When Sb substituting for Si (3-fold site) in La2CuSi2 [C2/m] (site fraction 1/12) is calculated with PET-OMAD-S (machine-learned potential), the substitution energy E_sub is -0.21 eV.

We ran HSE06 hybrid DFT on Ta substituting for Zr (site 3 of 3) in ZrNbCN [P3m1] (site fraction 1/12) and found that its substitution energy E_sub is 0.59 eV.

When Hf substituting for Y in YScB4 [P6/mmm] (site fraction 1/9) is calculated with r2SCAN+rVV10, the substitution energy E_sub is -0.91 eV.

When Sb substituting for Ge in Si4C3Ge [Amm2] (site fraction 1/4) is calculated with PET-OMat-S (machine-learned potential), the substitution energy E_sub is 2.52 eV.

We ran GGA-PBEsol on Na substituting for Pb (site 1 of 4) in Pb4Sn2Se5Te [P3m1] (site fraction 1/12) (remark: doubtful) and found that its substitution energy E_sub is -0.63 eV.

We ran GGA-PBEsol on O substituting for N (site 4 of 4) in YSc4GaN6 [P2/m] (site fraction 1/12) and found that its substitution energy E_sub is -2.88 eV.

We ran MACE-MPA-0 (machine-learned potential) on Ga substituting for Sn in Zr5ZnSn3 [P63/mcm] (site fraction 1/12) and found that its substitution energy E_sub is 0.40 eV.

We ran r2SCAN meta-GGA on Zr substituting for Hf (8-fold site) in Hf5Sn3 [P63/mcm] (site fraction 1/20) and found that its substitution energy E_sub is -0.28 eV.